Task: estimate the vdW-DF3-opt1 result for RuPt2Al3 [P4/mmm].
Answer: density of states within about 0.4 eV of the Fermi level 0.249 states/eV per atom

Q: What does DFT-r2SCAN give for ZrTaAu [P4/nmm]?
A: The density of states within about 0.4 eV of the Fermi level is 0.779 states/eV per atom and the highest zone-centre vibration of the computed cell is 196.5 cm⁻¹.

Q: What does r2SCAN+SOC give for Ca2Hf3ZrIr4 [C222]?
A: The density of states within about 0.4 eV of the Fermi level is 0.576 states/eV per atom and the energy of mixing from CaHf2Ir2 and CaZr2Ir2 in the I4/mmm structure is 0.940 meV/atom.

Task: estimate the DFT-PBEsol result for Pd3CuAu2In6 [R-3].
Answer: density of states within about 0.4 eV of the Fermi level 0.406 states/eV per atom

Task: estimate the optB86b-vdW result for HfNbMoN3 [P312].
Answer: density of states within about 0.4 eV of the Fermi level 0.243 states/eV per atom

Task: estimate the DFT-PBEsol result for In4P3Te [Pm-3m].
Answer: density of states within about 0.4 eV of the Fermi level 0.383 states/eV per atom

Task: estimate the optB86b-vdW result for Ti3NbB4 [Cm].
Answer: density of states within about 0.4 eV of the Fermi level 0.492 states/eV per atom

Q: What does AM05 give for NbMoV2C2 [P4mm]?
A: The density of states within about 0.4 eV of the Fermi level is 0.613 states/eV per atom.